DFT results

When CuNiCoW [Pmmm] is calculated with SevenNet-0 (machine-learned potential) (remark: doubtful: it relaxed to a cell whose proportions differ from the given one's by over 8%), the shear modulus (Hill average) is 80.50 GPa, the Young's modulus (Hill average) is 217.6 GPa, the Poisson's ratio (Hill average) is 0.352, the longitudinal speed of sound in a polycrystal is 5.320 km/s, the transverse speed of sound in a polycrystal is 2.545 km/s and the elastic Debye temperature is 370.2 K.